Simulation summary

formula, space group, method, computed band gap [eV]
Cs3RbO8, "C2, No. 5", PBEsol, 0.00